Computed values

formula & symmetry & case & theory & electron affinity [eV] \\
\hline
HgAg$_{2}$Br$_{4}$ & I$\bar{4}$2m & (101)-oriented surface, 5.4 Å slab & HISS & 3.87 \\